Relaxed structures from a DFT study of atomic H adsorbed on Ru/Si-terminated CsCl-type RuSi(110) precovered with 8.2 Cl per nm²

They can include metastable forms and reference structures, such as a clean host or a free molecule. Learned potentials proposed many of the starting structures, and made any amorphous part.

A slab (Cl8HRu32Si32), relaxed in rev-vdW-DF2 with the first 32 atoms held:
73
Lattice="10.1525 0 0 -3.3842 9.5719 0 0 0 22.5" pbc="T T F"
Ru 0.846 1.196 6
Si 3.384 1.196 6
Ru 5.922 1.196 6
Si 8.46 1.196 6
Si 0 3.59 6
Ru 2.538 3.59 6
Si 5.076 3.59 6
Ru 7.614 3.59 6
Ru -0.846 5.982 6
Si 1.692 5.982 6
Ru 4.23 5.982 6
Si 6.768 5.982 6
Si -1.692 8.375 6
Ru 0.846 8.375 6
Si 3.384 8.375 6
Ru 5.922 8.375 6
Si 0 0 8.072
Ru 2.538 0 8.072
Si 5.076 0 8.072
Ru 7.614 0 8.072
Ru -0.846 2.393 8.072
Si 1.692 2.393 8.072
Ru 4.23 2.393 8.072
Si 6.768 2.393 8.072
Si -1.692 4.786 8.072
Ru 0.846 4.786 8.072
Si 3.384 4.786 8.072
Ru 5.922 4.786 8.072
Ru -2.538 7.179 8.072
Si 0 7.179 8.072
Ru 2.538 7.179 8.072
Si 5.076 7.179 8.072
Ru 5.92 1.201 10.014
Ru 7.62 3.585 10.034
Ru 0.87 1.201 10.095
Si 8.459 1.189 10.121
Ru 2.499 3.631 10.091
Si 5.076 3.594 10.12
Ru -0.832 5.997 10.076
Ru 5.98 8.341 10.109
Ru 0.838 8.352 10.074
Si 3.406 1.164 10.187
Si -0.042 3.616 10.243
Si 6.832 5.95 10.246
Si 1.672 5.996 10.233
Ru 4.185 6.05 10.168
Si -1.672 8.368 10.215
Si 3.325 8.397 10.191
Ru 7.582 0.029 12.054
Ru 9.247 2.328 12.104
Ru 4.271 2.402 12.05
Si 6.754 2.372 12.085
Ru 5.92 4.71 12.096
Ru 2.616 0.032 12.163
Si 3.291 4.77 12.199
Si 5.156 7.144 12.246
Si -0.006 7.218 12.175
Si -3.337 9.49 12.208
Si 1.653 2.403 12.306
Ru 0.824 4.766 12.255
Ru -2.502 7.155 12.262
Ru 2.445 7.266 12.29
Si 5.138 0.109 12.866
Si 8.27 4.507 12.954
H 1.352 7.436 13.516
Cl 9.151 0.644 14.121
Cl 4.34 4.054 14.117
Cl 4.074 7.212 14.212
Cl 2.089 1.374 14.273
Cl 1.004 4.781 14.606
Cl -2.497 7.377 14.608
Cl 5.324 0.363 14.952
Cl 7.948 4.066 14.978

A slab (Cl8HRu32Si32), relaxed in rev-vdW-DF2 with the first 32 atoms held:
73
Lattice="10.1525 0 0 -3.3842 9.5719 0 0 0 22.5" pbc="T T F"
Ru 0.846 1.196 6
Si 3.384 1.196 6
Ru 5.922 1.196 6
Si 8.46 1.196 6
Si 0 3.59 6
Ru 2.538 3.59 6
Si 5.076 3.59 6
Ru 7.614 3.59 6
Ru -0.846 5.982 6
Si 1.692 5.982 6
Ru 4.23 5.982 6
Si 6.768 5.982 6
Si -1.692 8.375 6
Ru 0.846 8.375 6
Si 3.384 8.375 6
Ru 5.922 8.375 6
Si 0 0 8.072
Ru 2.538 0 8.072
Si 5.076 0 8.072
Ru 7.614 0 8.072
Ru -0.846 2.393 8.072
Si 1.692 2.393 8.072
Ru 4.23 2.393 8.072
Si 6.768 2.393 8.072
Si -1.692 4.786 8.072
Ru 0.846 4.786 8.072
Si 3.384 4.786 8.072
Ru 5.922 4.786 8.072
Ru -2.538 7.179 8.072
Si 0 7.179 8.072
Ru 2.538 7.179 8.072
Si 5.076 7.179 8.072
Ru 0.834 1.242 10.045
Ru 7.585 3.586 10.047
Ru -0.819 5.985 10.043
Ru 5.961 1.201 10.053
Ru 2.559 3.559 10.054
Ru 4.206 6.04 10.071
Ru 5.936 8.349 10.054
Ru 0.824 8.365 10.07
Si 3.412 1.155 10.231
Si 8.507 1.187 10.23
Si -0.025 3.634 10.229
Si 5.036 3.607 10.219
Si 6.797 5.948 10.225
Si 1.747 5.967 10.235
Si -1.744 8.399 10.222
Si 3.357 8.421 10.226
Si 1.68 2.39 12.104
Si 6.774 2.409 12.1
Si -0.046 7.16 12.053
Si 5.075 7.184 12.102
Ru 2.346 0.054 12.176
Ru 4.341 2.236 12.181
Ru 9.206 2.557 12.187
Ru 1.04 4.747 12.181
Ru 5.761 4.825 12.175
Ru -2.441 7.025 12.189
Ru 2.422 7.349 12.249
Ru 4.407 9.537 12.195
Si 3.402 4.673 12.937
Si 0.008 0.018 12.983
Si 5.191 0.088 12.993
Si 8.448 4.79 12.98
H 1.237 7.658 13.35
Cl -0.272 1.68 14.502
Cl 3.669 3.087 14.506
Cl 6.804 4.5 14.511
Cl -0.021 5.106 14.488
Cl 3.292 6.391 14.453
Cl 7.045 7.924 14.498
Cl 0.01 9.369 14.465
Cl 6.765 0.312 14.556

A slab (Cl8HRu32Si32), relaxed in rev-vdW-DF2 with the first 32 atoms held:
73
Lattice="10.1525 0 0 -3.3842 9.5719 0 0 0 22.5" pbc="T T F"
Ru 0.846 1.196 6
Si 3.384 1.196 6
Ru 5.922 1.196 6
Si 8.46 1.196 6
Si 0 3.59 6
Ru 2.538 3.59 6
Si 5.076 3.59 6
Ru 7.614 3.59 6
Ru -0.846 5.982 6
Si 1.692 5.982 6
Ru 4.23 5.982 6
Si 6.768 5.982 6
Si -1.692 8.375 6
Ru 0.846 8.375 6
Si 3.384 8.375 6
Ru 5.922 8.375 6
Si 0 0 8.072
Ru 2.538 0 8.072
Si 5.076 0 8.072
Ru 7.614 0 8.072
Ru -0.846 2.393 8.072
Si 1.692 2.393 8.072
Ru 4.23 2.393 8.072
Si 6.768 2.393 8.072
Si -1.692 4.786 8.072
Ru 0.846 4.786 8.072
Si 3.384 4.786 8.072
Ru 5.922 4.786 8.072
Ru -2.538 7.179 8.072
Si 0 7.179 8.072
Ru 2.538 7.179 8.072
Si 5.076 7.179 8.072
Ru 5.915 1.218 10.016
Ru 0.89 1.218 10.078
Si 8.443 1.166 10.112
Ru 2.538 3.649 10.092
Si 5.061 3.612 10.148
Ru 7.633 3.591 10.062
Ru -0.828 5.962 10.098
Ru 0.855 8.341 10.06
Ru 5.965 8.386 10.073
Si 3.422 1.18 10.189
Si -0.01 3.574 10.198
Si 6.805 5.997 10.186
Ru 4.213 6.071 10.155
Si -1.657 8.365 10.186
Si 3.318 8.383 10.163
Si 1.678 5.99 10.266
Ru 2.639 0.018 12.111
Si 6.71 2.343 12.077
Ru 9.224 2.274 12.073
Ru 4.286 2.415 12.095
Ru 5.923 4.816 12.066
Ru 4.133 9.561 12.056
Ru 0.793 4.697 12.23
Ru -2.538 7.244 12.16
Si 6.737 9.506 12.198
Si 1.613 2.34 12.333
Si 3.326 4.727 12.326
Ru 2.421 7.192 12.342
Si 5.126 7.158 12.312
Si 8.419 4.671 12.386
Si -0.027 7.244 12.437
Si 5.079 0.053 12.889
H 1.398 7.17 13.632
Cl 8.949 0.649 14.162
Cl 1.935 1.239 14.274
Cl 3.947 3.752 14.27
Cl 7.298 4.419 14.327
Cl 4.054 7.128 14.302
Cl -1.286 7.287 14.382
Cl 0.694 4.544 14.589
Cl 5.207 0.25 14.983

A slab (Cl8HRu32Si32), relaxed in rev-vdW-DF2 with the first 32 atoms held:
73
Lattice="10.1525 0 0 -3.3842 9.5719 0 0 0 22.5" pbc="T T F"
Ru 0.846 1.196 6
Si 3.384 1.196 6
Ru 5.922 1.196 6
Si 8.46 1.196 6
Si 0 3.59 6
Ru 2.538 3.59 6
Si 5.076 3.59 6
Ru 7.614 3.59 6
Ru -0.846 5.982 6
Si 1.692 5.982 6
Ru 4.23 5.982 6
Si 6.768 5.982 6
Si -1.692 8.375 6
Ru 0.846 8.375 6
Si 3.384 8.375 6
Ru 5.922 8.375 6
Si 0 0 8.072
Ru 2.538 0 8.072
Si 5.076 0 8.072
Ru 7.614 0 8.072
Ru -0.846 2.393 8.072
Si 1.692 2.393 8.072
Ru 4.23 2.393 8.072
Si 6.768 2.393 8.072
Si -1.692 4.786 8.072
Ru 0.846 4.786 8.072
Si 3.384 4.786 8.072
Ru 5.922 4.786 8.072
Ru -2.538 7.179 8.072
Si 0 7.179 8.072
Ru 2.538 7.179 8.072
Si 5.076 7.179 8.072
Ru 0.86 1.216 10.046
Ru 5.967 1.233 10.046
Ru 0.859 8.36 10.008
Ru 5.871 8.366 10.039
Ru 2.599 3.518 10.144
Ru -0.874 6.012 10.077
Si 1.682 5.986 10.128
Ru 4.226 5.957 10.083
Si 3.476 1.187 10.173
Si 8.519 1.163 10.186
Si -0.046 3.594 10.152
Si 5.105 3.613 10.237
Ru 7.568 3.648 10.173
Si 6.774 6.068 10.233
Si -1.681 8.444 10.195
Si 3.338 8.359 10.184
Ru 0.817 4.806 12.031
Ru 2.781 0.045 12.091
Ru -0.824 2.348 12.136
Ru 2.466 7.129 12.107
Ru -2.535 7.423 12.145
Si 6.811 2.202 12.16
Si 1.543 2.338 12.151
Ru 4.36 2.423 12.248
Si 3.394 4.783 12.165
Ru 5.943 4.968 12.232
Ru 4.183 9.517 12.179
Si -1.667 4.781 12.288
Si -0.004 7.189 12.299
Si 5.136 7.305 12.4
Si 9.941 0.011 12.945
Si 1.793 9.428 12.903
H 4.157 9.529 13.798
Cl 2.596 2.023 14.099
Cl 5.933 2.979 14.128
Cl 2.346 5.463 14.172
Cl -1.115 3.65 14.315
Cl -1.1 7.189 14.293
Cl 5.48 6.287 14.398
Cl 0.015 0.105 15.034
Cl 1.592 9.342 15.004

A slab (Cl8HRu32Si32), relaxed in rev-vdW-DF2 with the first 32 atoms held:
73
Lattice="10.1525 0 0 -3.3842 9.5719 0 0 0 22.5" pbc="T T F"
Ru 0.846 1.196 6
Si 3.384 1.196 6
Ru 5.922 1.196 6
Si 8.46 1.196 6
Si 0 3.59 6
Ru 2.538 3.59 6
Si 5.076 3.59 6
Ru 7.614 3.59 6
Ru -0.846 5.982 6
Si 1.692 5.982 6
Ru 4.23 5.982 6
Si 6.768 5.982 6
Si -1.692 8.375 6
Ru 0.846 8.375 6
Si 3.384 8.375 6
Ru 5.922 8.375 6
Si 0 0 8.072
Ru 2.538 0 8.072
Si 5.076 0 8.072
Ru 7.614 0 8.072
Ru -0.846 2.393 8.072
Si 1.692 2.393 8.072
Ru 4.23 2.393 8.072
Si 6.768 2.393 8.072
Si -1.692 4.786 8.072
Ru 0.846 4.786 8.072
Si 3.384 4.786 8.072
Ru 5.922 4.786 8.072
Ru -2.538 7.179 8.072
Si 0 7.179 8.072
Ru 2.538 7.179 8.072
Si 5.076 7.179 8.072
Ru 5.938 1.205 10.014
Ru 0.829 8.358 10.033
Si 8.468 1.204 10.147
Ru 2.513 3.623 10.113
Si 5.054 3.586 10.108
Ru 7.639 3.595 10.097
Ru -0.863 5.976 10.118
Ru 4.227 6.03 10.069
Ru 5.989 8.379 10.085
Si 3.423 1.126 10.187
Ru 0.821 1.259 10.241
Si 1.674 6.016 10.182
Si 6.765 5.988 10.185
Si -1.641 8.349 10.226
Si 3.351 8.401 10.167
Si -0.008 3.629 10.251
Ru 7.623 0.044 12.059
Si 6.731 2.323 12.072
Ru 4.314 2.352 12.067
Ru 5.847 4.741 12.054
Ru 2.531 7.274 12.111
Ru 0.929 4.816 12.234
Si 3.362 4.779 12.229
Ru 7.604 7.14 12.23
Si -3.328 9.422 12.177
Ru -0.741 9.529 12.196
Si 1.856 2.356 12.268
Ru 9.208 2.465 12.253
Si 8.375 4.801 12.283
Si 5.078 7.112 12.332
Si 0.06 7.227 12.525
Si 5.117 0.03 12.863
H 0.531 3.233 13.067
Cl 9.206 0.506 14.083
Cl 4.393 3.892 14.187
Cl 2.082 1.315 14.305
Cl 8.256 3.685 14.326
Cl 4.013 7.153 14.295
Cl 0.53 6.05 14.417
Cl 7.49 7.147 14.594
Cl 5.29 0.202 14.956

A slab (Cl8Ru32Si32), relaxed in rev-vdW-DF2 with the first 32 atoms held:
72
Lattice="10.1525 0 0 -3.3842 9.5719 0 0 0 22.5" pbc="T T F"
Ru 0.846 1.196 6
Si 3.384 1.196 6
Ru 5.922 1.196 6
Si 8.46 1.196 6
Si 0 3.59 6
Ru 2.538 3.59 6
Si 5.076 3.59 6
Ru 7.614 3.59 6
Ru -0.846 5.982 6
Si 1.692 5.982 6
Ru 4.23 5.982 6
Si 6.768 5.982 6
Si -1.692 8.375 6
Ru 0.846 8.375 6
Si 3.384 8.375 6
Ru 5.922 8.375 6
Si 0 0 8.072
Ru 2.538 0 8.072
Si 5.076 0 8.072
Ru 7.614 0 8.072
Ru -0.846 2.393 8.072
Si 1.692 2.393 8.072
Ru 4.23 2.393 8.072
Si 6.768 2.393 8.072
Si -1.692 4.786 8.072
Ru 0.846 4.786 8.072
Si 3.384 4.786 8.072
Ru 5.922 4.786 8.072
Ru -2.538 7.179 8.072
Si 0 7.179 8.072
Ru 2.538 7.179 8.072
Si 5.076 7.179 8.072
Ru 0.839 1.232 10.048
Ru 5.958 1.202 10.048
Ru 2.548 3.558 10.048
Ru 7.581 3.588 10.048
Ru -0.811 5.988 10.048
Ru 4.223 6.018 10.048
Ru 5.931 8.344 10.048
Ru 0.814 8.373 10.048
Si 3.412 1.158 10.23
Si 8.509 1.188 10.229
Si -0.026 3.633 10.229
Si 5.03 3.603 10.229
Si 6.796 5.944 10.228
Si 1.74 5.973 10.229
Si -1.738 8.39 10.229
Si 3.359 8.418 10.229
Si 1.693 2.396 12.104
Si 6.77 2.395 12.105
Si 0.001 7.181 12.104
Si 5.078 7.181 12.105
Ru 2.356 0.044 12.183
Ru 4.332 2.235 12.183
Ru 9.207 2.556 12.182
Ru 1.031 4.747 12.182
Ru 5.739 4.829 12.183
Ru -2.438 7.022 12.182
Ru 2.44 7.34 12.183
Ru 4.417 9.533 12.182
Si 0.003 0.003 12.971
Si 5.08 0.003 12.971
Si -1.692 4.789 12.969
Si 3.385 4.788 12.969
Cl 6.738 0.3 14.493
Cl -0.267 1.665 14.494
Cl 3.653 3.127 14.495
Cl 6.804 4.487 14.493
Cl -0.035 5.091 14.492
Cl 3.114 6.45 14.492
Cl 7.039 7.912 14.493
Cl 0.04 9.273 14.492
